When RhNiB (space group No. 12) is calculated with DFT (r2SCAN), the plasma frequency is 4.13 eV, the rms Fermi velocity is 3.35 ×10⁵ m/s, the resistivity times mean free path is 10.4 ×10⁻¹⁶ Ω m², the lowest plasma frequency is 3.90 eV, the highest plasma frequency is 4.33 eV and the resistivity times mean free path along best axis is 9.57 ×10⁻¹⁶ Ω m².
We ran DFT (r2SCAN) on AcOBr (space group P4/nmm) and found that its electrons per atom (filled shells, Br 4p) is 5.3 and its band centre from the valence band top (filled shells, Br 4p) is -1.54 eV.
We ran r2SCAN+U+rVV10 on NiHfCl6 (space group P-31c) and found that its nearest neighbours (Ni–Cl) is 2.42 Å and its nearest neighbours (Hf–Cl) is 2.45 Å.
We ran DFT (r2SCAN) on Co₂MgB₂ (space group No. 70) and found that its wavelength (dip in reflectance) is 490 nm and its reflectance (dip in reflectance) is 40 %.